Calculated properties

formula; space group; method; result
CaSnI4; C2/m; rVV10; "hole mass (harmonic mean over directions) 0.563 m_e; shear modulus (Hill average) 8.10 GPa; Young's modulus (Hill average) 20.94 GPa; Poisson's ratio (Hill average) 0.293"
half-Heusler ZrIrSb; -; MN12-L; hole mass (harmonic mean over directions) 0.346 m_e